With r²SCAN+rVV10, we obtain for the reaction Et* → CH2=CH2* + H* (ligand's decomposition on a metal; following C2H6 → Et* + H) on uncovered Ir(111) surface (A = 1.02 nm² per surface cell) (remark: not checked against measurements) an energy of reaction of -0.05 eV and a reaction energy to the product, at the best site found of -0.26 eV.

Calculations on the reaction Rh(acac)(CO)2* + O* → Rh(acac)(CO)* + CO2* on Rh(100) (acac: acetylacetonate) with optB88-vdW//rev-vdW-DF2 (remark: this method puts whole depositions too far uphill) yield a reaction energy for separately adsorbed reactants and products of 0.63 eV.